Simulation summary

At the DFT-r2SCAN level, a 2D sheet of SnZrS2Se2 shows a VBM depth below vacuum of 6.25 eV.

According to HSE06@PBE, a sheet of In2SeS (+1.2% biaxial strain in its plane) (remark: doubtful) has a VBM depth below vacuum of 6.70 eV.

According to DFT-PBE, a 2D sheet of ordered In0.5Ga0.5S (uniaxial ε = +1% along the shortest lattice translation) has a VBM depth below vacuum of 6.29 eV.

According to DFT-PBEsol, a 2D sheet of AlN (aluminum nitride) has a VBM depth below vacuum of 5.42 eV.

According to HSE06@PBE, a 2D sheet of Sb2SSeTe (remark: doubtful: the step to a band edge, which was taken from another method's bands, may not hold here) has a VBM depth below vacuum of 5.21 eV.

According to DFT-HSE06, a 2D sheet of Bi3SbTe6 (in-plane strain: -1.2%, biaxial) (remark: doubtful: the step to a band edge, which was taken from another method's bands, may not hold here) has a VBM depth below vacuum of 5.37 eV.

At the DFT-r2SCAN level, a 2D sheet of CaH2O2 shows a VBM depth below vacuum of 5.21 eV.

According to revTPSS, a 2D sheet of Pt3SSe5 (remark: doubtful) has a VBM depth below vacuum of 5.69 eV.